[rev-vdW-DF2 on r2SCAN+rVV10 geometries] borophosphosilicate glass with a 3:2:14 molar ratio of boron to phosphorus to silicon (model composition Si28B6P4O75), reaction B-O + HBr → B-Br + H-O of one molecule with one B-O bond, for the bond with the lowest-energy transition state found (remark: barely checked against measurements; the glass is a bond-switching model; probably about 0.2 eV too low, to judge by coupled cluster on molecules; the attacked bond doesn't fully break): activation barrier (from the molecule's lowest state beside the bond) = 1.09 eV
[transition-state theory with Eckart tunneling on ωB97M-V//ωB97X-D3(BJ)] gas-phase protolysis TaH3Cp2 + CH3CH2OH → TaH2(CH3CH2O)Cp2 + H2 (remark: this method missed its lab check on rates): log10 of the rate constant in cm³ molecule⁻¹ s⁻¹ (100 °C, high-pressure limit) = -32.6, log10 of the rate constant in cm³ molecule⁻¹ s⁻¹ (200 °C, high-pressure limit) = -28.8, log10 of the rate constant in cm³ molecule⁻¹ s⁻¹ (300 °C, high-pressure limit) = -26.3, log10 of the rate constant in cm³ molecule⁻¹ s⁻¹ (400 °C, high-pressure limit) = -24.6
[r2SCAN] monoclinic zirconium(IV) oxide (P21/c, monoclinic), oxygen-site arsenic (As_O), at the O site with 4 Zr neighbors (average distance 2.21 Å), spin moment 0 μB in the +3 charge state and 1 μB in the +2 charge state, with the +2 charge state in a metastable structure (remark: it has rearranged away from the named sites; one charge is never the lowest (negative U); this method missed its lab check): transition level above valence band (+3/+2) = 3.62 eV, transition level below conduction band (+3/+2) = 0.53 eV
[r2SCAN molecular dynamics] Si(100)-(2×1), with one Cl on each dimer atom, one impact of a neutral 25 eV He atom, incident along the normal, aimed at a point 0.1 Å from the highest Si atom, on a line that passes 0.75 Å from Cl 1.9 Å above the top and 0.10 Å from Si at the top, slab at 0 K, depths below the host's highest atom, negative above it (remark: one trajectory, not a mean): distance from the projectile to its nearest atom (at 61.6 fs) = 3.02 Å
[r2SCAN] substitutional H on an O site in amorphous tin zinc oxide (Sn/Zn = 1/2), EF at the CBM, chemical potentials referenced to ½O2 and ½H2 (remark: a learned potential made the glass; not checked against measurements): standard deviation over sites of the formation energy (charge +1) = 0.28 eV
[r2SCAN] amorphous Ga-Zn oxide (Ga:Zn = 5:1), Ga atom (bonded to 4 O and 1 H; to 4 O without the defect; 1.76 Å from the defect) at an O vacancy with one H 2.2 Å away (charge -1; as H on metal; the missing O was bonded to 2 Ga and 1 Zn; the metals nearest to the vacant site are Ga at 1.4 Å, Ga at 1.6 Å, Zn at 2.4 Å, Ga at 2.7 Å and Zn at 3.1 Å) (remark: such values missed their lab check; a learned potential made the glass; metals trap two of the electrons): quadrupole coupling C_Q of ⁷¹Ga = 24.4 MHz, field-gradient asymmetry η = 0.07
[optB86b-vdW on r2SCAN geometries] hexagonal Pd2Si (dipalladium silicide) (P-62m, hexagonal), diffusion of interstitial nickel (remark: not checked against measurements; the whole cell distorts, so it may depend on the cell's size): migration barrier (within the (001) plane) = 1.72 eV, migration barrier (in all three dimensions) = 2.76 eV, solution energy at the highest saddle (against bulk Ni) = 2.22 eV
[HSE06] interstitial C defect in the near-interface region of a SiO2/4H-SiC(1-100) stack, 0.9 Å into the 4H-SiC from interface 1, bonded to 3 C at charge +2, bonded to 3 C + 1 Si at charge -2, Fermi level at the VBM of 4H-SiC, against graphite (remark: one site in one model; includes a wider rearrangement of the stack; not checked against measurements): formation energy (charge +2) = 1.28 eV
[r2SCAN] tetragonal TaAl3 (tantalum trialuminide) (I4/mmm, tetragonal), D0₂₂, ideal shear in the (110)[1-10] system, relaxed (other stresses zero): lowest phonon frequency (over a small supercell's wavevectors without the translations, negative if imaginary, at 10.5% shear strain) = 2.66 THz, lowest phonon frequency (over a small supercell's wavevectors without the translations, negative if imaginary, at 14% shear strain) = 1.92 THz
[r2SCAN] rock salt zirconium(III) nitride (Fm-3m, cubic), indium–vacancy pair moving on the zirconium sublattice, path: the lowest for long-range travel (remark: a rival form or path lies close; not checked against measurements): lowest principal value of the saddle's elastic dipole less the ground state's orientation average (positive if it expands the crystal) = 5.1 eV, middle principal value of the saddle's elastic dipole less the ground state's orientation average (positive if it expands the crystal) = 8.5 eV, highest principal value of the saddle's elastic dipole less the ground state's orientation average (positive if it expands the crystal) = 25.6 eV
[r2SCAN+rVV10] GaN(0001) 2×2 (N adatoms, H-covered), reaction Zn(C2H5)2(g) + H* → ZnC2H5* + C2H6(g) (exchange with a surface group; the molecule's C atom bonds to the surface group's H atom, and the rest of the molecule stays on the surface) at a surface N adatom, surface supercell of 1.05 nm²: Bader charge of the reacting N atom at the transition state = -1.53 e, Bader charge of the reacting H atom at the transition state = 0.33 e, Bader charge of the reacting Zn atom at the transition state = 0.91 e, Bader charge of the reacting C atom at the transition state = -0.34 e
[r2SCAN+rVV10] OH-functionalized amorphous InGaZnO4 (6.9 groups/nm²), reaction O-H* + SiMe3(NHSiMe3) → O-SiMe3* + SiMe3(NH2) (first ligand exchange), simulation cell of area 1.16 nm² (remark: one patch of a glass that a learned potential made; charges from the smooth valence density): Bader charge of the reacting O atom at the transition state = -1.29 e, Bader charge of the reacting H atom at the transition state = 0.52 e, Bader charge of the reacting Si atom at the transition state = 2.85 e, Bader charge of the reacting N atom at the transition state = -1.78 e